Simulation summary

## hydrogen-passivated silicon (001) 2×1 surface having SB steps without rebonded edge atoms, reaction PH3(g) + H* → PH2* + H2(g) (exchange with a surface group; the two bonds swap partners) at a surface Si atom at a step's edge, 4.73 nm² cell
transition-state theory on rev-vdW-DF2//r2SCAN+rVV10 results
remark: not checked against measurements
log10 of the number of barrier crossings per second per free site from the gas at 1 Torr, 400 °C: -12.0
log10 of the number of barrier crossings per second per free site from the gas at 1 Torr, 600 °C: -8.6
log10 of the number of barrier crossings per second per free site from the gas at 1 Torr, 800 °C: -6.4
log10 of the number of barrier crossings per second per free site from the gas at 1 Torr, 1000 °C: -4.9
log₁₀ of the first-order rate constant for reaction from the adsorbed state, in s⁻¹, at 400 °C: -4.5